Calculated properties

When the hafnium zirconium nitride Hf3ZrN3 (space group R3m) is calculated with SevenNet-0 (machine-learned potential), the E_f is -1.5 eV per atom.

When a 2D sheet of Pt3V2Se5Te5 (space group Cm) (1 layer) is calculated with r²SCAN+D3(BJ) (remark: doubtful), the vacuum work function is 4.7 eV.

When the (100) surface of GaTaO4 (space group C2/m) (6.0 Å film) is calculated with GGA-PBEsol, the IP is 4.6 eV.

We ran GGA-PBEsol on the (100) surface of Pd-Pt-Sn compound Pd2PtSn2 (space group Cmc2_1) (6.5 Å film) and found that its E_surf is 1.2 J/m².

We ran rVV10 on a 2D sheet of TaVCSe2 (space group P3m1) (1 layer) and found that its energy of cleavage is 0.5 J/m².

We ran RS-DDH on the potassium magnesium copper sulfide KMgCuS2 (space group P2/c) and found that its calculated largest energy gap near the Fermi level is 4.451 eV and its calculated energy gap between occupied and unoccupied states is 4.451 eV.

We ran MS-B86bl on the hafnium vanadium selenide Hf2VSe6 (space group R-3) and found that its calculated VBM–CBM gap is 0.0 eV.

We ran r2SCAN meta-GGA on Sb substituting for As (Sb_As) in ordered ScP0.5As0.5 (space group P4/mmm) (1 in 8) and found that its a-axis lattice constant is 3.838 angstrom, its c lattice constant is 5.427 angstrom, its average nearest-neighbor distance at the 6-coordinate dopant site is 2.796 angstrom and its relative change in volume per atom is 1.579 %.

We ran DFT-LDA on B2 TlLa (remark: doubtful: it includes the strain energy of another functional's geometry) and found that its E_f is -0.5 eV per atom.

When a neutral Al vacancy (site 3 of 3) in GaAlAs2 (space group P3m1) (36-atom cell) is calculated with LAK (remark: doubtful), the calculated largest energy gap near the Fermi level is 1.087 eV.

We ran r²SCAN+rVV10 on neutral interstitial F (F_i) in Pb8S3Se3Te2 (space group Pm) (32-atom cell, from the pure elements) and found that its E_form is -2.2 eV.

We ran GGA-PBEsol on the Hf-Ti-Ni compound Hf2TiNi (space group P4/mmm) and found that its bulk modulus B_0 is 134 GPa.

We ran r2SCAN meta-GGA on NbMoCo4 (space group P-6m2) and found that its a-axis lattice constant is 4.674 angstrom and its c lattice constant is 7.646 angstrom.

When MgGa2SnN4 (space group I-42m) is calculated with r2SCAN meta-GGA, the calculated largest energy gap near the Fermi level is 1.646 eV and the calculated energy gap between occupied and unoccupied states is 1.646 eV.

When S substituting for N in Sc4InGaN2 (space group P-6m2) (1 in 8) is calculated with MACE-MPA-0 (machine-learned potential), the energy of substitution is 0.8 eV.

When In substituting for Ge (site 6 of 8) in Sn5Ge8Si (space group Imm2) (1 in 16) is calculated with r2SCAN meta-GGA, the DOS within ~0.4 eV of E_F is 0.111 states/eV per atom.